Simulation summary

Task: estimate the PW6B95-D3(BJ)//ωB97X-D3(BJ) result for the reactant complex of the gas-phase abstraction Ta(CH3)3Cl2 + CH3 → Ta(CH3)3Cl + CH3Cl (doublet) (remark: not checked against measurements; strong spin-orbit coupling is left out).
Answer: enthalpy at 298 K relative to the separated reactants -3.1 kJ/mol

Task: estimate the ωB97M-V//ωB97X-D3(BJ) result for the product complex of the gas-phase abstraction Ir(MeCp)(chd) + O → Ir(cyclo[CH2CHCHCHCHCH])(MeCp) + OH (triplet; chd: 1,3-cyclohexadiene) (remark: not checked against measurements).
Answer: enthalpy at 298 K relative to the separated reactants -230.8 kJ/mol

Q: What does PBE0-D3(BJ)//ωB97X-D3(BJ) give for the reactant complex of the gas-phase abstraction Pt(CH3)2(cod) + O → Pt(cyclo[CH2CH2CHCHCH2CHCHCH])(CH3)2 + OH (triplet; cod: 1,5-cyclooctadiene) (remark: not checked against measurements)?
A: The enthalpy at 298 K relative to the separated reactants is -75.8 kJ/mol.

Q: What does r2SCAN-D4//ωB97X-D3(BJ) give for the reactant complex of the gas-phase oxidative addition RhCp + SiHCl3 → RhH(SiCl3)Cp (total spin 1) (remark: not checked against measurements)?
A: The enthalpy at 298 K relative to the separated reactants is -92.2 kJ/mol.

Task: estimate the PW6B95-D3(BJ)//ωB97X-D3(BJ) result for the product complex for the gas-phase ligand-exchange reaction WH(CH$_{3}$)$_{5}$ + BH$_{3}$ → WH$_{2}$(CH$_{3}$)$_{4}$ + BH$_{2}$CH$_{3}$ (total electron spin 0) (remark: not checked against measurements).
Answer: enthalpy at 298 K relative to the separated reactants -164.5 kJ/mol

Task: estimate the PBE0-D3(BJ)//ωB97X-D3(BJ) result for the reactant adduct in the vapor-phase protolysis step Ga(CH$_{3}$O)F$_{2}$ + CH$_{3}$OH → Ga(CH$_{3}$O)$_{2}$F + HF (total electron spin 0) (remark: not checked against measurements).
Answer: enthalpy at 298 K relative to the separated reactants -99.2 kJ/mol

Q: What does PW6B95-D3(BJ)//ωB97X-D3(BJ) give for the product complex for the gas-phase ligand-exchange reaction PtHF$_{5}$ + AlH$_{3}$ → PtH$_{2}$F$_{4}$ + AlH$_{2}$F (total spin 1) (remark: not checked against measurements; a species has a lower, rearranged form; strong spin-orbit coupling is left out)?
A: The enthalpy at 298 K relative to the separated reactants is -843.2 kJ/mol.

Task: estimate the ωB97M-V//ωB97X-D3(BJ) result for the product complex of the gas-phase protolysis YCp3 + HI → YCp2I + CpH (singlet) (remark: not checked against measurements).
Answer: enthalpy at 298 K relative to the separated reactants -108.0 kJ/mol